Compound & Space group & Method & Remark & net magnetic moment μ [μB/atom] \\
\hline
Ag4Mg8ZnAl3Te16 & Pm & r2SCAN meta-GGA & - & 0.0 \\
BaLaRhTiO6 & P21/m & r2SCAN meta-GGA & - & 0.0 \\
Na2(BH4)Cl & I41/a & r2SCAN+rVV10 & - & 0.0 \\
tsumoite (BiTe) & - & r2SCAN+D4 & - & 0.0 \\
LiMgAlSi3As6 & P21 & r2SCAN meta-GGA & - & 0.0 \\
Hg2Mo3IBr7 & P-1 & r2SCAN+rVV10 & - & 0.0 \\
Y2CI2 & R-3m & HSE06+D3 & - & 0.0 \\
chalcopyrite BeSnAs2 & I-42d & r2SCAN+rVV10 & - & 0.0 \\
Ce2OsIr3 & R-3m & r2SCAN meta-GGA & the magnetic order is undecided & 0.2 \\
Cs2Na & P-3m1 & r2SCAN+rVV10 & - & 0.0 \\
Ba15V32O77(AsO3)2(SeO3)15 & Pm & r2SCAN meta-GGA & - & 0.0 \\
(NH4)3KSn4F12 & R3 & r2SCAN meta-GGA & - & 0.0 \\
NaGaSe2 & Pna21 & r2SCAN+rVV10 & - & 0.0 \\
CaZn2N2 & P-3m1 & r2SCAN meta-GGA & - & 0.0 \\
YBi3O9 & P-31m & r2SCAN+rVV10 & - & 0.0 \\
NaTcO4 & Cmcm & r2SCAN meta-GGA & - & 0.0 \\
K2AlAsS & Pbam & HSE06+D3 & - & 0.0 \\
Ba3CrNb32O56 & P1 & r2SCAN meta-GGA & the magnetic order is undecided & 0.0 \\
orthorhombic BaSi2 & Pnma & r2SCAN meta-GGA & - & 0.0 \\
TaNbC2 & P4/nmm & GGA-PBEsol & - & 0.0 \\
FeGeSi30 & P1 & r2SCAN+rVV10 & - & 0.0 \\
Ni(IO3)2 & P3 & r2SCAN+U & - & 0.0 \\
Hf2NiGe2PS & P-3m1 & r2SCAN meta-GGA & - & 0.0 \\
Ge10Si7 & R-3m & HSE06 hybrid DFT & - & 0.0 \\